First-principles data

Task: estimate the optB88-vdW result for monoclinic H2 S3 Se1 V2 (#6).
Answer: alloy formation enthalpy from the R3m parent compounds VSe2H and VS2H 1.282 meV per atom

Q: What does HSE12 give for monoclinic H1 S1 Se1 V1 (#6) (remark: doubtful: it includes the strain energy of another functional's geometry)?
A: The alloy formation enthalpy from the R3m parent compounds VSe2H and VS2H is -2.469 meV per atom.